Formula, Symmetry, System, Functional, Result
BN, P6̄m2, "two-dimensional structure, thickness 1 layer", r2SCAN+rVV10, VBM depth below vacuum 6.05 eV
YSc₂N₃, Immm, -, DFT-PBEsol, enthalpy of formation -1.97 eV/atom
ordered AlAs₀.₇₅P₀.₂₅, P4̄3m, -, MACE-MPA-0 (machine-learned potential), mean atomic volume 22.6 Å³/atom
ordered GeS₀.₅Se₀.₂₅Te₀.₂₅, Cm, -, HSE06@PBE, computed direct band gap 0.604 eV
Zn₂SiO₄-II, -, "Ga substituting for Si, substituted fraction x = 1/4", DFT-PBE, "a 7.144 Å; unit-cell parameter c 6.641 Å; doped-site bond distance d_avg, averaged over the 4 nearest neighbours 1.860 Å; atomic volume change ΔΩ/Ω0 2.428 %"
ordered Sc₀.₅In₀.₅N, C2/m, "(0 1 0)-oriented surface, film thickness 4.9 Å", DFT-PBE, surface energy σ 2.13 J/m^2
FePd, R3̄m, "(112̄0)-oriented surface, film thickness 9.3 Å", SevenNet-l3i5 (machine-learned potential), surface energy σ 1.44 J/m^2
YCuAsP, P4/nmm, "(1 0 0)-oriented surface, film thickness 5.7 Å", DFT (r2SCAN), E_vac − EF 4.42 eV